Calculated properties

crystal  case  theory  remark  min. E_f over sites (charge state +1) [eV]  lowest formation energy over sites at charge -1, considering only hydride configurations at -1 [eV]
hydrogen interstitial (H_i) in amorphous InGaZnO4  168-atom cell, configuration 5, Fermi energy at the conduction band edge, ½H2 reference  r²SCAN  a learned potential made the glass; not checked against measurements  -1.16  0.62